Computed values

1. the gas-phase dissociative electron attachment e⁻ + In(Me-amd) → In⁻ + Me-amd, Me-amd: N,N'-dimethylacetamidinato: PBE0-D3(BJ)//ωB97X-D3(BJ) (remark: not checked against measurements; an atom's spin-orbit lowering may be too small) thermochemical threshold at 0 K 2.75 eV
2. IrAl (CsCl prototype), Σ5 (310)[001] symmetric tilt GB, Al on Ir site, 0.85 nm² per antisite atom: PBEsol (remark: not checked against measurements) E_seg at the most stable segregation site, relative to a substitutional site in bulk IrAl (negative if bound) -1.66 eV
3. gas-phase reaction HfCpCl3 + cyclo[CH2SiH2CH2SiH2] → Hf(CH2SiH2CH2SiH2Cl)CpCl2, second reactant: a molecular model of a carbosilane ring of two Si; surface modeled: a low-k organosilicate: ωB97X-D3(BJ) Hirshfeld charge on Hf in the product 0.58 e, Hirshfeld atomic charge of the silicon at the reaction centre in the product 0.35 e
4. elemental silicon-I, C–B defect pair (C_i–B_Si), charge 0, spin 1/2, about C2v symmetry, nucleus: Si with 1 B at 2.04 Å and 3 Si at 2.34 to 2.39 Å, 2.97 Å from the atom with the most spin, mean of 2 alike: HSE06 (remark: the isotropic part lacks core polarization) smallest-magnitude principal value of the ²⁹Si hyperfine tensor -115 MHz, ²⁹Si hyperfine parameter A2 (principal values ordered by magnitude) -116 MHz, ²⁹Si HF tensor principal value Aii (largest in magnitude) -140 MHz